When an unsupported (110) film with a thickness of 0.95 nm, made of AlSc in Pm-3m, #221 (4 atomic layers) is calculated with r2SCAN, the g(E_F), electronic density of states per atom at the Fermi level is 0.531 states/(eV atom).
We ran r2SCAN ΔSCF on r2SCAN+rVV10 geometries on a C atom (in C4H10Al; bonded to 2 H, C and Al; one of 2 alike) of the adsorbed product of the step O-H* + AlEt3 → O-AlEt2* + C2H6 on hexagonal La₂O₃(0001) hydroxylated to 10.0 OH groups/nm² (coverage 0.83 per nm²) (remark: its lab check passed, but had no case like this; one of several forms of this termination; the surface is metastable, as it has a lower form; the product may have lower forms; a little less sure, as it converged slowly) and found that its BE(C 1s) relative to E_vac of the surface prior to adsorption (single-line experimental calibration) is 287.40 eV.
We ran RPBE on diffusion of the interstitial C along the coincidence interface of Si-terminated NiSi2(111) with Ta-terminated WC-type TaN(0001) (matched at 7:12 surface cells, rotated by 10.9°, TaN strained by -1% and -1%) (remark: the same calculation in r2SCAN missed its lab check; an idealized interface) and found that its point-defect segregation energy from bulk NiSi₂ (negative if exothermic) is -2.54 eV.
When the (Ge_Si + Zr_Si) complex in low quartz (silicon dioxide) (net spin 0 μB at charge 0 and 1 μB at charge -1) is calculated with HSE06 (remark: the same atoms are lower as another defect; the pair isn't bound at some charges), the acceptor ionization energy (0/-1) is 6.85 eV and the (0/-1) acceptor level below the conduction band is 0.97 eV.
We ran rev-vdW-DF2 on Si₃H₈* + Cl* → SiH₃SiH₂SiH₂* + HCl* on NiSi₂(111) (Si termination, precovered with 8.7 Cl per nm²) (1.15 nm² cell) (remark: not checked against measurements; the surface itself rearranges; the layer rearranges into a higher form than its reference, and a lower one may exist) and found that its reaction energy with each species adsorbed separately is 0.65 eV.
When the (Ge_Si + Pt_Si) complex in diamond cubic elemental silicon (net spin 1 μB at charge +1 and 0 μB at charge 0) is calculated with DD-r2SCAN (remark: the spin is unsure; the pair isn't bound at some charges; the carrier changes its orbital on the way; such barriers missed their lab check, and real ones can be far lower), the Marcus barrier for valence-band hole capture by the 0 charge state is 0.09 eV.
We ran rev-vdW-DF2 on an adsorbed H atom on the Al-terminated Al₃Ta(110) surface precovered with 8.6 CH₃/nm² (1.4 nm² cell) (remark: an adsorbed state may be short-lived; the layer has a lower arrangement that the search missed) and found that its d(H_ads–Ta_surf), shortest is 1.81 angstrom.
We ran HSE06 on an N-vacancy defect near the interface of pseudomorphically strained Al₀.₅Ga₀.₅N on GaN(0001) (1.6 Å into the GaN from interface 1, the Ga face, (0001), of GaN against Al0.5Ga0.5N, at a site bonded to 4 Ga) (remark: one site in one model) and found that its net spin magnetic moment in charge state +2 is 1 μB, its shortest distance between Ga atoms on opposite sides of the vacancy, charge state +2 is 3.51 angstrom and its maximum on-site spin moment from Hirshfeld partitioning, on Ga, charge state +2 is 0.15 μB.
When Ar migration by the interstitial mechanism in TiAl in P4/mmm (at the highest saddle for diffusion in three dimensions, Ar next to 3 Ti and 3 Al, host Al displaced off the lattice sites) is calculated with r2SCAN (remark: run without spin, though r2SCAN would give the crystal moments), the Ar Bader charge is -0.61 e and the Ar Bader volume is 15.8 Å³.
When single hydrogen atom at an oxygen vacancy site in amorphous Ga-Sn-Zn oxide, cation ratio Ga:Sn:Zn = 1:2:4 (6 sampled sites that can trap electrons, Fermi level at the conduction band minimum) is calculated with HISS (remark: a learned potential made the glass; not checked against measurements), the percentage of sites favoring the -1 charge state energetically is 67 % and the percentage of sites favoring the +1 charge state energetically is 33 %.
When the (V_O + Hᵢ) complex in θ-aluminium oxide in C2/m, #12 (charge +1, at a 3-fold site of O, Cs symmetry, local vibrational mode: the only one, mainly a stretch of Al-H) is calculated with RPBE at r2SCAN's lattice (remark: the H fills the vacancy), the ν_harm is 1549 cm⁻¹.
When a single Nb adatom on bare CoSi2(111), ending in a Si-Co-Si trilayer is calculated with transition-state theory on RPBE with r2SCAN+rVV10's prefactor (remark: the same calculation in r2SCAN+rVV10 missed its lab check on barriers), the Γ_hop per path in the easiest direction at 25 °C is 1.3e-24 s⁻¹, the Γ_hop per path in the easiest direction at 100 °C is 3e-17 s⁻¹, the Γ_hop per path in the easiest direction at 250 °C is 7.8e-09 s⁻¹ and the Γ_hop per path in the easiest direction at 400 °C is 0.00036 s⁻¹.
We ran LAK on r2SCAN geometries on an O atom (bonded to 1 In, 2 Ga and 1 Zn; 2.41 Å from the defect) at an O vacancy holding two H (charge 0; as two H on metals; the missing O was bonded to 1 In and 2 Ga; nearest metals Ga at 1.8 Å, In at 2.2 Å, Ga at 2.4 Å, Ga at 3.4 Å and Ga at 3.8 Å) in amorphous In-Ga-Zn oxide (In:Ga:Zn = 2:3:1) (remark: such values missed their lab check; a learned potential made the glass) and found that its C_Q(¹⁷O) is -1.86 MHz.
When the reactant complex of the gas-phase protolysis TaHCp2(OH)2 + H2O → TaCp2(OH)3 + H2 (singlet) is calculated with PBE0-D3(BJ)//ωB97X-D3(BJ) (remark: not checked against measurements), the enthalpy minus the summed enthalpies of the isolated reactants, all at 298 K is -32.5 kJ/mol.
When the product complex (PC) for the ligand exchange Nb(CH₃)Cl₄(g) + Al(CH₃)₃(g) → Nb(CH₃)₂Cl₃(g) + Al(CH₃)₂Cl(g) (singlet) is calculated with PW6B95-D3(BJ)//ωB97X-D3(BJ) (remark: not checked against measurements), the enthalpy minus the summed enthalpies of the isolated reactants, all at 298 K is -115.0 kJ/mol.
We ran r2SCAN+rVV10 on a neutral Bi atom on Sb's site in clean InSb (110) (1.80 nm² cell) (remark: this method missed its lab check) and found that its segregation energy from the 6th layer to the outermost layer, negative when segregation is favoured is -0.26 eV, its E_seg (layer 6 → layer 2), negative if favorable is -0.02 eV, its segregation energy from the sixth atomic layer to the third atomic layer, negative if favourable is -0.03 eV and its segregation energy to the 4th atomic layer from the 6th (negative = energetically favored) is 0.00 eV.
When a C atom (in C2H5O; bonded to 2 H, O and C) of reacted EtOH (split into C2H5O (on Y) and H (on O)) on hydroxylated bixbyite Y₂O₃(111) surface with 3.1 bridging OH groups per nm² (coverage 0.52 per nm²) is calculated with PBEsol ΔSCF on r2SCAN+rVV10 geometries (remark: not checked against measurements; other products may be lower), the C 1s core-level shift (CLS) vs. gas-phase EtOH C bonded to 2 H, O and C is -2.14 eV.
When a Cl atom (bonded to Al, and to Hf of the surface) of intact adsorbed AlMeCl2 on OH-terminated m-HfO₂(-111) (terminal OH: 2.3 nm⁻², bridging OH: 2.3 nm⁻²) (coverage 0.76 per nm²) is calculated with r2SCAN ΔSCF on r2SCAN+rVV10 geometries (remark: not checked against measurements; a bond of the surface opens), the core-level Cl 2p3/2 binding-energy shift (relative to Cl bonded to Al in gaseous AlMeCl2) is -2.16 eV, the initial-state part of the Cl 2p3/2 shift (relative to Cl bonded to Al in gaseous AlMeCl2) is -0.59 eV and the final-state (screening) part of the Cl 2p3/2 shift (relative to Cl bonded to Al in gaseous AlMeCl2) is -1.57 eV.
When the reaction Mg* + 2 CH3SH(g) → Mg vacancy holding 2 H + Mg(SCH3)2(g) at a top Mg atom (originally bonded to 5 O) on bare MgO(100) surface (1.41 nm² cell) is calculated with RPBE//r2SCAN+rVV10 (remark: r2SCAN+rVV10 missed its lab check on which materials etch), the overall reaction energy, normalized per atom removed is 2.50 eV.
When wz-AlN:Sr,Hf with 25% Sr and 25% Hf as percentages of all cation sites (stress-free, one quasi-random Al24Sr12Hf12N48 cell, uniform polarization reversal through the layered hexagonal structure) is calculated with r2SCAN+rVV10 (remark: this method missed its lab check; real films switch at far lower fields), the intrinsic coercive field from the maximum slope of the switching path, forward is 32.8 MV/cm and the backward intrinsic coercive field (maximum-slope estimate from the switching path) is 20.7 MV/cm.
When the reaction Zn-O + H2 → Zn-H + H-O of one molecule with one Zn-O bond in amorphous-phase InGaZnO₄ (at one 2.05 Å bond picked for a low transition state, with the attacked Zn bonded to 4 O, and the leaving O to 2 Ga and 2 Zn at angles of 99°, 113° and 126° to the bond) is calculated with r2SCAN+rVV10 (remark: not checked against measurements; a learned potential made the glass; the search is unsure in glasses with a metal), the energy of the pre-reaction complex relative to the gas-phase molecule and the bare glass is -0.11 eV.
When the reaction CH3CH(CH3)OH* → CH3C(CH3)OH* + H* on Rh(111) precovered with 9.9 F per nm² (1.01 nm² cell) is calculated with harmonic transition-state theory on optB88-vdW//rev-vdW-DF2 (remark: the same calculation in rev-vdW-DF2 missed its lab check on clean surfaces' barriers; the barrier may be too high, as the path starts above the reactants' lowest state; any barrier to entering the layer is left out; only an estimate, as no saddle converged; may be too fast, as any rise to the separated fragments isn't counted), the base-10 logarithm of the reaction probability per incident gas molecule at 300 °C, if not blocked by the layer is -0.5.
We ran PBE0-D3(BJ)/SMD//B3LYP-D4 on the aqueous cleavage of the Ge-Ge bond of Ge(GeH3)(OH)2-GeH3 (a cluster model of germanium) by water (no further explicit waters, etchant at 1 mol/L, an alternative to the lowest path found, direct path with no adduct) (remark: this method missed its lab check; ωB97M-V's barriers for Ge and SiGe are far above those from measured etch rates) and found that its Gibbs free energy barrier at 25 °C (largest rise from the reactants or any preceding minimum) is 169.6 kJ/mol.
When an O atom (bonded to 2 Ga and 1 Zn; 2.73 Å from the defect) at interstitial H (charge +1; as a hydroxyl; nearest metals Ga at 2.3 Å, Zn at 2.5 Å, Zn at 2.5 Å, Ga at 2.9 Å and Ga at 3.1 Å) in amorphous Ga-Zn oxide (Ga:Zn = 2:1) is calculated with r2SCAN (remark: not checked against measurements; a learned potential made the glass; without the cell's charged background, about 0.2 eV higher per unit of positive charge; with the core hole its sign may differ), the initial-state ΔBE(O 1s) vs. the O mean in the defect-free film is 0.44 eV and the initial-state contribution to the O 1s binding energy shift, referenced to the same atom with no defect present is 0.18 eV.
We ran PBEsol on r2SCAN geometries on vacancy-mediated migration of Rh in hafnium mononitride in Fm-3m, #225 (on Hf's site, paired with a vacancy of Hf) (remark: not checked against measurements; activation energies built on it missed their lab check) and found that its migration energy for three-dimensional diffusion is 2.83 eV and its energy of the highest solute–vacancy exchange transition state above the lowest-energy solute–vacancy pair is 0.97 eV.
We ran r2SCAN on r2SCAN+rVV10 geometries on an O atom (in CH3O3S, which has no bond to the surface; bonded to S; accepting an H bond from N; one of 3 alike) of reacted MeSO3H (split into CH3O3S (with no bond to the surface) and H (on N)) on TiN(111), with a full layer of NH in the places of the next N (coverage 1.08 per nm²) (remark: an idealized termination; other products may be lower) and found that its ground-state QTAIM charge of O is -1.38 e.
When Si(OSiH₃)(OH)₂–OSiH₃ + H₃O⁺(aq) (Si–O acid hydrolysis, SiO₂ cluster model) (6 further explicit waters, etchant at 1 mol/L, associative path) is calculated with LC-ωPBE-D3(BJ)/SMD//B3LYP-D4 (remark: this method missed its lab check; in ωB97M-V/SMD it lies below a neighboring minimum, so is no barrier from that side; probably too high, as the hydronium must stay beside the bond), the ΔG_TS1 relative to the sum of the isolated reactants (Si–O bond making, T = 25 °C) is 70.8 kJ/mol and the ΔG‡ for Si-O cleavage with H transfer via TS3 measured from the separated reactants at 25 °C is 75.7 kJ/mol.
We ran r2SCAN on vacancy-mediated migration of Ga in tantalum monocarbide in Fm-3m, #225 (on C's site, paired with a vacancy of C) (remark: not checked against measurements) and found that its binding energy of the solute–vacancy pair (positive values mean binding) is 0.13 eV.
We ran r2SCAN on the (Ca_Ga + Si_Ga) complex in wurtzite gallium(III) nitride in P6₃mc, #186 (in its lowest form at each charge) (remark: not checked against measurements) and found that its relaxation volume ΔV_rel of the 0 charge state is 5.4 Å³, its rate of change of formation energy with (001) in-plane biaxial tensile strain at charge 0 is -156 meV/%, its lowest slope of formation energy vs. tensile strain among defect orientations, uniaxial stress along [100], charge 0 is -80 meV/% and its strain sensitivity of the defect formation energy under [100] uniaxial tensile stress, signed maximum over orientations (q = 0) is -39 meV/%.
When an O atom (bonded to 3 Ga; 2.43 Å from the defect) at an O vacancy holding two H (charge 0; as two H on metals; the missing O was bonded to 3 Ga; nearest metals Ga at 1.7 Å, Ga at 1.9 Å, Ga at 2.3 Å, Ga at 3.3 Å and Ga at 3.4 Å) in amorphous Ga-Zn oxide (Ga:Zn = 5:1) is calculated with r2SCAN (remark: not checked against measurements; a learned potential made the glass; with the core hole its sign may differ), the initial-state ΔBE(O 1s) vs. the O mean in the defect-free film is 0.83 eV and the initial-state contribution to the O 1s binding energy shift, referenced to the same atom with no defect present is -0.01 eV.
We ran r2SCAN+rVV10 on ZrO₂:Gd (Pca2₁, 12.5% cation-site substitution, 3.12% of O sites vacant for charge balance) ((001) film at +2% biaxial strain, one quasi-random Zr28Gd4O62 cell, lowest unconstrained path found for polarization reversal in 32 formula units) (remark: a more distorted form of the stress-free polar phase is lower; 4f levels left out) and found that its V/N_cation at the transition state is 35.81 Å³ and its theoretical VBM–CBM gap (at the transition state) is 3.8 eV.
When a bilayer of boron phosphide on WSSe (S-W-Se from the bottom) sliding from AbA Ba to AbA Cb stacking (sites lettered from the bottom, anions in capitals, strained to a common lattice) is calculated with r2SCAN+rVV10 (remark: not checked against measurements), the interlayer binding energy (in AbA Cb stacking) is 19.60 meV/Å², the sliding barrier (out of AbA Cb stacking) is 21.34 meV per unit cell, the sliding barrier per area (out of AbA Cb stacking) is 2.382 meV/Å², the sliding barrier (out of AbA Ba stacking) is 0.52 meV per unit cell and the peak interlayer shear stress (out of AbA Cb stacking) is 446 MPa.